DFT results

## LiPtIn (No. 187)
DFT-r2SCAN results
net spin moment: 0.00 μ_B/atom

## HfTi4Te10 (C2/m)
r²SCAN+rVV10 results
ρ: 6.51 g cm⁻³
energy above the convex hull of competing phases: 6 meV/atom
crystal binding energy relative to isolated atoms: 4.28 eV/atom
DOS at the Fermi level: 0.39 per eV per atom

## Ga2V3O8 (No. 64)
r²SCAN+rVV10 results
ρ: 5.08 g cm⁻³
energy above the convex hull of competing phases: 42 meV/atom
crystal binding energy relative to isolated atoms: 5.82 eV/atom

## AlB2-type LuB2
DFT-r2SCAN results
formation energy per atom: -0.77 eV/atom

## Bi5Ga2O12 (No. 12)
DFT-r2SCAN results
shear modulus G: 39 GPa
Young's modulus (Y): 105 GPa

## NdMnSi(001) (No. 129)
RPBE results
ΔE_O (RPBE): -1.49 eV
ΔE_N (RPBE): -1.05 eV
RPBE adsorption energy difference E_ads(N) − E_ads(O): 0.442 eV

## Ba2Zn3Si (No. 69)
DFT-r2SCAN results
volume per atom: 27.7 Å3/atom

## delta-WO3
r²SCAN+rVV10 results
formation energy per atom: -2.33 eV/atom
experiment: formation enthalpy -843 kJ/mol, or -2.18 eV/atom (triclinic)

## LiNbF6 (No. 148)
DFT-r2SCAN results
formation energy per atom: -3.40 eV/atom

## Mn3Co4Sn (No. 139)
DFT-r2SCAN results
average energy of a set of vacancies: 1.38 eV

## CaMg3Si4O12 (No. 5)
DFT-r2SCAN results
bulk modulus K: 104 GPa

## Zr4FeZn3 (No. 123)
DFT-r2SCAN results
computed bandgap: 0.00 eV